DFT results

Magnesium-site copper (Cu_Mg) in ordered Mg0.125Zn0.875Se (space group F-43m, cubic) (alloy with an ordered atomic arrangement) was studied in DFT (r2SCAN), where its number of unpaired electrons in the 0 charge state equals 1 and its number of unpaired electrons in the -1 charge state equals 0.0.
Within r2SCAN+rVV10, an interstitial tungsten atom (W_i) in rhombohedral Sb2Te3 (space group R-3m, rhombohedral) (remark: the spin is unsure; a lower state may be missing) is found to have a number of unpaired electrons in the 0 charge state of 0.0.
An interstitial molybdenum atom (Mo_i) in CdTe was studied in r2SCAN+rVV10 (remark: the spin is unsure; a lower state may be missing), where its number of unpaired electrons in the +3 charge state equals 3, its number of unpaired electrons in the +2 charge state equals 4, its number of unpaired electrons in the +1 charge state equals 5, its μ_Mo in the PAW sphere at defect charge state q = +3 equals 2.71 μ_B, its μ_Mo in the PAW sphere at defect charge state q = +2 equals 3.25 μ_B and its μ_Mo in the PAW sphere at defect charge state q = +1 equals 3.65 μ_B.
B on Se's site in MgZnSe2 (space group P-4m2) (an ordered alloy) was studied in r2SCAN+rVV10 (remark: the spin is unsure), where its number of unpaired electrons in the +3 charge state equals 0.0, its number of unpaired electrons in the +1 charge state equals 0.0, its number of unpaired electrons in the -1 charge state equals 2 and its number of unpaired electrons in the -2 charge state equals 1.
Zirconium-site rhenium (Re_Zr) in ordered Hf0.5Zr0.5O2 (space group P2_1, monoclinic) (alloy with an ordered atomic arrangement) was studied in DFT (r2SCAN) (remark: the spin is unsure), where its number of unpaired electrons in the -3 charge state equals 0.0, its number of unpaired electrons in the -5 charge state equals 0.0, its μ_Re in the PAW sphere at defect charge state q = +2 equals 0.80 μ_B, its μ_Re in the PAW sphere at defect charge state q = +1 equals 1.62 μ_B, its μ_Re in the PAW sphere at defect charge state q = 0 equals 2.47 μ_B and its μ_Re in the PAW sphere at defect charge state q = -1 equals 1.76 μ_B.